Calculated properties

formula, space group, method, theoretical density [g/cm^3], average nearest-neighbor distance [Å], lattice parameter a [Å], average distance from Se to its 4 nearest neighbors [Å], average distance from S to its 4 nearest neighbors [Å]
Cs2PbSeSO8, R3m, r2SCAN meta-GGA, 5.224, 1.851, 5.808, 1.650, 1.489